DFT results

[GFN1-xTB (tight binding)] ordered Si0.125Ge0.875 [P-43m], +0.8% biaxial strain in the (111) plane: V/N = 24.3 Å³ per atom
[PBEsol] Ga4TeSeS2, sheet (remark: doubtful): ionization energy = 5.56 eV
[LDA] TaPtAs2Cl2 [Pm]: DOS near E_F (about ±0.2 eV) = 0.278 states/eV per atom
[LDA] PtLiSi [F-43m]: DOS near E_F (about ±0.2 eV) = 0.430 states/eV per atom, mean Fermi velocity ⟨v_F⟩ = 8.499 10⁵ m/s